Q: What does ωB97M-V//r2SCAN+rVV10 give for SiH2Cl2 adsorbed on bare In0.5Ga0.5As(110) (coverage 0.69 per nm², intact) (remark: the same calculation in r2SCAN+rVV10 missed its lab check; the alloy is an ordered stand-in; at best metastable, as a reacted form is lower in r2SCAN+rVV10)?
A: The adsorption energy (negative if bound) is -0.65 eV.

Q: What does optB88-vdW//rev-vdW-DF2 give for CoF2 on Co/Si-terminated CoSi(100) (remark: the same calculation in rev-vdW-DF2 missed its lab check; some starts fell apart, so it may be short-lived)?
A: The adsorption energy E_ads (negative = bound) is -3.06 eV and the formation energy E_f with respect to solid cobalt and gaseous HF and H2 is -0.82 eV.

Q: What does CCSD(T)-corrected RPA+rSE//r2SCAN+rVV10 give for HF/Si(100)-(2×1)-Cl (one Cl bonded to each dimer atom) (0.85 intact molecules per nm²) (remark: not checked against measurements)?
A: The adsorption energy (negative if bound) is -0.18 eV.

Q: What does rev-vdW-DF2 give for adsorbed CH3C(CH2)CH3 on Ru(10-15) (remark: this method missed its lab check)?
A: The adsorption energy E_ads (negative = bound) is -1.80 eV and the formation energy referenced to gas-phase CH4 and H2 is 1.50 eV.